[r2SCAN] cubic KAsN2 (No. 227) (remark: doubtful): hole conductivity effective mass (directional harmonic mean) = 1.032 m_e